Calculated properties

| crystal | case | theory | remark | result |
|---|---|---|---|---|
| C dangling bond (backed by three C, a C on a Si site of the top layer) with added O near the interface of SiO2 on the polar faces of 4H-SiC (model 4) | d = 1.1 Å into 4H-SiC, interface 1: SiO2/Si-face 4H-SiC(0001) | HSE | one site in one model; the defect moves or rebonds away from this site; this method missed its lab check | A_iso(C-13) at the site of maximum spin density, q = 0 93.1 MHz |
| C at an interstitial site near the interface between (0001)-oriented 4H-SiC and its Al2O3 overlayer | 5.4 Å from interface 2 into the 4H-SiC, C-face (000-1) 4H-SiC in contact with Al2O3, 1×C + 2×Si bonds for Q = +2, 4×Si bonds for Q = -2 | HSE | one site in one model; this method missed its lab check | A_iso(C-13) at the site of maximum spin density, q = +1 48.1 MHz |
| C replacing O, with added H, close to the interface of the a-SiO2/a-InGaZnO4 heterostructure, model no. 2 | depth in a-SiO2 = 1.7 Å, relative to interface 1 | HSE | one site in one model; the passivant doesn't stay bonded at the defect; this method missed its lab check | A_iso(C-13) at the site of maximum spin density, q = +4 204.0 MHz |